DFT results

## Ni₃Ag (space group Pm3̄m, cubic)
rVV10 results
bulk modulus: 158 GPa

## Y2CoGe (space group Amm2)
DFT (PBEsol) results
bulk modulus: 86 GPa

## YCuGa₂Al₄ (space group P4/mmm, tetragonal)
DFT (PBEsol) results
bulk modulus: 90 GPa

## ScHf₃N₂S₂ (space group P3m1, trigonal)
DFT (PBEsol) results
bulk modulus: 186 GPa